According to LAK on r2SCAN geometries, an O atom (neighbours Ga at 1.93 Å (which has 5 O), Zn at 1.93 Å (4 O), In at 2.13 Å (5 O); 3.11 Å from the defect) at an O vacancy holding two H (charge 0; as two H on metals; the missing O was bonded to 4 In; nearest metals In at 2.1 Å, In at 2.2 Å, In at 2.6 Å, In at 2.6 Å and In at 3.3 Å) in amorphous In-Ga-Zn-O (In:Ga:Zn = 4:2:3) (remark: such values missed their lab check; a learned potential made the glass) has a ¹⁷O NMR quadrupolar coupling parameter C_Q of 4.51 MHz and a η (EFG) of 0.18. At the LAK on r2SCAN geometries level, an O atom (bonded to 1 In, 1 Ga and 1 Zn; 3.99 Å from the defect) at interstitial H (charge +1; as a hydroxyl; nearest metals Zn at 2.3 Å, Zn at 2.5 Å, In at 2.5 Å, In at 2.6 Å and In at 2.8 Å) in InGaZnO$_{4}$ with an amorphous structure (remark: such values missed their lab check; a learned potential made the glass) shows a ¹⁷O NMR quadrupolar coupling parameter C_Q of 4.22 MHz. At the HSE06 on r2SCAN geometries level, an O atom (bonded to 1 In and 2 Ga; 2.48 Å from the defect) at an O vacancy (charge 0; the missing O was bonded to 2 In and 1 Ga; nearest metals In at 2.2 Å, In at 2.3 Å, Ga at 2.9 Å, In at 3.0 Å and Zn at 3.4 Å) in amorphous In-Ga-Zn-O (In:Ga:Zn = 2:3:1) (remark: such values missed their lab check; a learned potential made the glass; it may ionize in a larger cell) shows a ¹⁷O NMR quadrupolar coupling parameter C_Q of 6.24 MHz. According to LAK on r2SCAN geometries, an O atom (bonded to 1 In and 2 Ga at 1.85 to 2.10 Å) (the higher in coupling of 2 such) in amorphous In-Ga-Zn-O (In:Ga:Zn = 1:2:1) (pristine structure from quench run 2) (remark: such values missed their lab check; a learned potential made the glass) has a ¹⁷O NMR quadrupolar coupling parameter C_Q of 4.89 MHz.